| formula | space group | theory | result |
|---|---|---|---|
| orthorhombic Ag2Al3HfNiZr2 | Amm2 | DFT-r2SCAN | zz component of the Hf electric-field-gradient tensor in its principal axis system -12.8 ×10²¹ V/m²; EFG asymmetry (Hf) 0.37; magnitude of the Hf quadrupole coupling constant 1041 MHz; maximum hafnium nuclear quadrupole resonance (NQR) frequency 220 MHz; zz component of the Zr electric-field-gradient tensor in its principal axis system -5.22 ×10²¹ V/m²; EFG asymmetry (Zr) 0.70 |
| tetragonal TbRu2Si2 (terbium ruthenium silicide) | I4/mmm | DFT-r2SCAN | mean Bader effective charge Q_B of Tb 1.70 e; mean Bader effective charge Q_B of Ru -1.11 e; mean Bader effective charge Q_B of Si 0.27 e |